First-principles data

Compound & Case & Method & Remark & Thermochemical threshold energy at 0 K [eV] \\
\hline
the gas-phase ion-pair formation e⁻ + RhCp(CO)(CNMe) → RhCp(CNMe)⁻ + CO⁺ + e⁻ & CNMe: methyl isocyanide & ωB97M-V//ωB97X-D3(BJ) & not checked against measurements & 15.36 \\
the gas-phase dissociative electron attachment e⁻ + Se(NEtMe)(OH) → Se(NEtMe)⁻ + OH & - & ωB97M-V//ωB97X-D3(BJ) & not checked against measurements & 1.13 \\
dissociative attachment process e + HONO → O⁻ + N(OH) in the gas phase & parent molecule: nitrous acid & B2GP-PLYP-D3(BJ)//ωB97X-D3(BJ) & not checked against measurements & 3.93 \\
gas-phase dissociative electron attachment e⁻ + MeCN → CMe⁻ + N & parent molecule: acetonitrile & r²SCAN-D4//ωB97X-D3(BJ) & not checked against measurements & 8.34 \\